compound, space group, case, functional, remark, result
Mo, Im-3m, "adsorbed atomic S on the (110) surface, unreconstructed, with the step along [1-11], on the vicinal (5 4 -1) surface with terraces 11.5 Å wide, one S per 8.1 Å of step", DFT (PBEsol), the same calculation in r2SCAN+rVV10 missed its lab check, "terrace-to-step segregation energy (lowest-energy site on each, positive for enrichment at steps) -0.09 eV; ΔE_step per unit step length (S, terrace → step) 12 meV/Å; log₁₀ of the step/terrace Boltzmann population ratio per site at 25 °C (lowest-energy site of each, dilute limit) -1.6; log₁₀ of the step/terrace Boltzmann population ratio per site at 200 °C (lowest-energy site of each, dilute limit) -1.0; log₁₀ of the step/terrace Boltzmann population ratio per site at 400 °C (lowest-energy site of each, dilute limit) -0.7"
W, "Im-3m, no. 229", "Mn solute atom at the (110) surface, unreconstructed, with the step along [1-11], on the vicinal (5 4 -1) surface with terraces 11.6 Å wide, one Mn per 8.2 Å of step", r2SCAN+rVV10 on rescaled PBEsol geometries, "this method missed its lab check; a single point with large forces left, so relaxing it would change the energy; relaxed with another moment than this method's", "terrace-to-step segregation energy (lowest-energy site on each, positive for enrichment at steps) 0.50 eV; ΔE_step per unit step length (Mn, terrace → step) -61 meV/Å; log₁₀ of the step/terrace Boltzmann population ratio per site at 25 °C (lowest-energy site of each, dilute limit) 8.4; log₁₀ of the step/terrace Boltzmann population ratio per site at 200 °C (lowest-energy site of each, dilute limit) 5.3; log₁₀ of the step/terrace Boltzmann population ratio per site at 400 °C (lowest-energy site of each, dilute limit) 3.7"